First-principles data

crystal & symmetry & system & functional & remark & ΔEf [eV] \\
\hline
WPt6Ni & P4/mmm & neutral platinum-site vacancy (next to 8 Pt and 4 W), pure-element reservoirs, 32-atom supercell & DFT-r2SCAN & doubtful & 1.30 \\
TiS2I2 & C2/m & neutral S vacancy (site 1 of 2), 30-atom cell, from the pure elements & r2SCAN+D3(BJ)-ATM & - & 0.25 \\